Computed values

formula & symmetry & case & theory & result \\
\hline
PtPdNi$_{2}$Si$_{2}$ & P4mm & Al dopant on a Ni site (Al$_{\mathrm{Ni}}$), 1 of 8 replaced & MGGAC & N(E) within ~0.4 eV of E$_{F}$ 0.346 states/eV per atom \\
NiSi & - & slab model of the (001) surface, approx. thickness 11 Å, Ir instead of the outermost Ni & GGA-PBEsol & N(E) within ~0.2 eV of E$_{F}$ 0.374 states/eV per atom \\